Q: What does HSE06 hybrid DFT give for a Si dangling bond (backed by two Si and one Ge, a model of the Pb1 centre) near the interface of SiO2 on Si0.5Ge0.5(001) strained to Si (1.0 Å into the Si0.5Ge0.5 from interface 1, total charge 0, reaction: Si-H → bare Si + H in a nearby bond) (remark: one path at one site in one model; this method missed its lab check)?
A: The barrier for the forward reaction is 2.65 eV, the backward barrier is 0.67 eV and the energy difference between final and initial states, E_f − Ei is 1.98 eV.

Q: What does HSE06 hybrid DFT give for a Si dangling bond (backed by three Si, a model of the Pb1 centre) near the interface of Si4O5N2/Si(001) (1.0 Å into the Si from interface 2, total charge 0, reaction: among the atoms of Si-F + H2O, a step that breaks Si-F and Si-O and forms Si-O and Si-F) (remark: one path at one site in one model; a more direct path may be much lower; not checked against measurements)?
A: The barrier for the forward reaction is 2.42 eV and the backward barrier is 1.57 eV.